r2SCAN+U predicts that mercury nickel oxide (HgNiO3) (P6_3/m) (without spin polarization) has a volumetric mass density of 8.31 g/cm3.
r2SCAN predicts that lanthanum copper oxide (LaCuO2) (P6_3/mmc) has a volumetric mass density of 5.38 g/cm3, a decomposition energy (negative if stable) of 19 meV per atom and a cohesive energy E_c of 5.87 eV/atom.